LiTaO<sub>3</sub> (space group R3c, no. 161) (LiNbO<sub>3</sub> prototype, isotropic in-plane tensile strain in (10-10), out-of-plane dimension relaxed) was studied in r²SCAN, where its length of the most stretched Li–O bond at 0% biaxial strain equals 2.034 Å, its length of the most stretched Li–O bond at 0.8% biaxial strain equals 2.062 Å, its length of the most stretched Li–O bond at 2% biaxial strain equals 2.112 Å and its length of the most stretched Li–O bond at 4% biaxial strain equals 2.235 Å.

LiNbO3 (space group R3c) (LiNbO3-type structure, in compression along [10-10], other stresses relaxed) was studied in r²SCAN, where its Li-O bond length (most elongated or least shortened bond) under a compressive strain of 0% equals 2.049 Å, its Li-O bond length (most elongated or least shortened bond) under a compressive strain of 0.8% equals 2.050 Å, its Li-O bond length (most elongated or least shortened bond) under a compressive strain of 2% equals 2.052 Å, its Li-O bond length (most elongated or least shortened bond) under a compressive strain of 4% equals 2.054 Å, its Li-O bond length (most elongated or least shortened bond) under a compressive strain of 6% equals 2.051 Å and its Li-O bond length (most elongated or least shortened bond) under a compressive strain of 8% equals 2.049 Å.